DFT results

gas-phase dissociation n-C4H10 → nBu + H, parent molecule: butane by ωB97M-V//ωB97X-D3(BJ) (remark: not checked against measurements) => bond dissociation energy at 0 K 4.28 eV
initially bare (100) surface of MgO after replacing 0.7 O per nm² with 2 Cl each, removal of one surface atom as MgCl2(g), A = 1.41 nm² per surface cell by r²SCAN+rVV10 (remark: not checked against measurements; an upper bound) => removal energy (at the easiest site found, with any ligands taken from the surface) 5.88 eV
amorphous In2O3, In atom (bonded to 5 O; 3.90 Å from the defect) at an O vacancy (charge +2; the missing O was bonded to 3 In; nearest metals In at 2.4 Å, In at 2.6 Å, In at 2.8 Å, In at 3.8 Å and In at 3.9 Å) by LAK on r²SCAN geometries (remark: such values missed their lab check, which had only other elements; a learned potential made the glass) => quadrupole coupling C_Q of ¹¹⁵In -297 MHz
amorphous In-Ga oxide (In:Ga = 1:5), O atom (bonded to 3 Ga; 3.74 Å from the defect) at interstitial H (charge +1; as a hydroxyl; nearest metals Ga at 2.5 Å, Ga at 2.5 Å, Ga at 2.7 Å, Ga at 2.8 Å and Ga at 3.1 Å) by HSE06 on r²SCAN geometries (remark: such values missed their lab check; a learned potential made the glass) => quadrupole coupling C_Q of ¹⁷O 5.99 MHz
an isolated pair of neutral Rh and Ta atoms, lowest electronic state found, relative to the separate atoms by scalar-relativistic MP2 (remark: not checked against measurements; lacks spin-orbit coupling, which matters here) => interaction energy (1.2 Å apart) 74.55 eV, interaction energy (1.3 Å apart) 42.01 eV
gas-phase dissociative ionization e⁻ + Rh(Me-amd)(cod) → Rh(Me-amd)⁺ + cod + 2 e⁻, Me-amd: N,N'-dimethylacetamidinato, cod: 1,5-cyclooctadiene by PBE0-D3(BJ)//ωB97X-D3(BJ) (remark: not checked against measurements) => thermochemical threshold energy at 0 K 9.95 eV
Si(111) whose top-layer Si atoms each carry one H, etch step (*Si)SiF3 + H2O(g) → *SiH + SiF3(OH)(g) (H2O breaking the last Si-Si back bond), A = 1.15 nm² per surface cell by ωB97M-V//r²SCAN+rVV10 (remark: r2SCAN+rVV10 missed its lab check on barriers) => activation barrier (from the adsorbed state) 1.66 eV, transition-state energy (relative to the separated reactants) 1.46 eV, reverse barrier (from the adsorbed products) 2.57 eV, overall barrier (largest rise from any state to a later one, desorption included) 1.66 eV
antipolar orthorhombic (Pbca) Hf0.5Zr0.5O2 with Si on 6.25% of the cation sites, clamped to the polar phase's (001) plane at +2% biaxial strain, in its own lowest orientation, one quasi-random Hf15Zr15Si2O64 cell by DFT (PBEsol) (remark: not checked against measurements) => shortest edge of the pseudocubic cell 4.910 Å, middle edge of the pseudocubic cell 5.118 Å, longest edge of the pseudocubic cell 5.388 Å
vacuum-separated Hf0.5Zr0.5O2 (101) slab containing 8 cation planes and constructed from the non-centrosymmetric orthorhombic structure (space group Pca2_1), polar axis: c, ordering: alternate Hf and Zr planes, cell area: 37 Å², adsorbed per face: 4 H2O/cell, positive-to-negative face transfer: 1 H⁺/cell by PBEsol on r²SCAN+rVV10 geometries (remark: not checked against measurements) => surface energy (mean of both faces, relative to the crystal and free H2O at 0 K) -0.59 J/m2, energy relative to the bulk monoclinic (P21/c) phase and free H2O at 0 K -114.2 meV per cation, energy of the crystal that it was cut from relative to the bulk monoclinic (P21/c) phase 55.2 meV per cation, energy change from the bare film (per cell, taking up H2O, negative if favorable) -11.127 eV
indium gallium zinc oxide (InGaZnO4) [P2/m, monoclinic], (Sn_{Ga} + V_{O}) complex, no cation disorder, lowest-energy defect geometry at each charge by HSE06 hybrid DFT (remark: not checked against measurements) => change in formation energy at a hydrostatic volume change of -1.5% (charge +1, Fermi level at the valence band top) 71 meV, change in formation energy at a hydrostatic volume change of +1.5% (charge +1, Fermi level at the valence band top) -78 meV, change in formation energy at -2% biaxial strain in the (001) plane (charge +1, Fermi level at the valence band top) -253 meV, change in formation energy at +2% biaxial strain in the (001) plane (charge +1, Fermi level at the valence band top) 203 meV, change in formation energy at -1% strain under uniaxial stress along [100] (charge +1, Fermi level at the valence band top) -35 meV, change in formation energy at +1% strain under uniaxial stress along [100] (charge +1, Fermi level at the valence band top) 32 meV
fcc Al Σ11 (113)[1-10] symmetric tilt grain boundary containing Ti solute, 1 solute atom per 0.93 nm² by r2SCAN meta-GGA (remark: this method missed its lab check; may depend on the cell's size) => segregation energy from a substitutional site in bulk Al (negative if bound) (most stable site) -0.08 eV
gas-phase TS connecting the reactants CH3C(O)OH and cyclo[OSiH2OSiH2OSiH2OSiH2] with the product CH3C(O)OSiH2OSiH2OSiH2OSiH2OH, singlet path; second reactant: a molecular model of a siloxane ring of four Si; surface modeled: silica by ωB97X-D3(BJ) => H-O distance (breaking bond) 1.41 Å, H-O Mayer bond order (breaking bond) 0.32, Si-O distance (breaking bond) 1.90 Å, Si-O Mayer bond order (breaking bond) 0.62, H-O distance (forming bond) 1.05 Å, H-O Mayer bond order (forming bond) 0.71
In-Ga-Zn oxide (amorphous, 2:3:1 metal atomic ratio), Ga atom (bonded to 4 O; 3.71 Å from the defect) at interstitial H (charge -1; as H on metal; nearest metals Ga at 1.8 Å, In at 2.0 Å, Ga at 2.8 Å, Ga at 3.0 Å and Ga at 3.2 Å) by LAK on r²SCAN geometries (remark: such values missed their lab check; a learned potential made the glass; usually not the lowest form at this charge) => quadrupole coupling C_Q of ⁷¹Ga 13.4 MHz
alpha-quartz SiO2, (As_{Si} + H_{i}) complex, spin-polarized, total moment 1 μB at charge state -1 and 0 μB at charge state -2, not the lowest-energy structure but a metastable one at charge state -2 by DD-r²SCAN (remark: it has rearranged away from the named sites; one charge is never the lowest (negative U); the pair isn't bound at some charges; such values missed their lab check) => emission width at 0 K (hole capture at charge -2) 0.55 eV
isolated neutral Sc–Pb atom pair, lowest state found, referenced to the free atoms by scalar-relativistic MP2 (remark: not checked against measurements) => interaction energy (0.45 Å apart) 3183.9 eV, interaction energy (0.5 Å apart) 2324.3 eV, interaction energy (0.6 Å apart) 1313.4 eV, interaction energy (0.7 Å apart) 763.9 eV, interaction energy (0.8 Å apart) 462.7 eV, interaction energy (0.9 Å apart) 292.9 eV
V_O in a-In-Ga-Zn-O (In:Ga:Zn = 2:1:1), E_F at CBM, ½O2 as reference state, 171-atom structure no. 1 by HSE06 (relaxed in HSE06) (remark: a learned potential made the glass; not checked against measurements) => formation energy at the most stable site (charge 0) 2.45 eV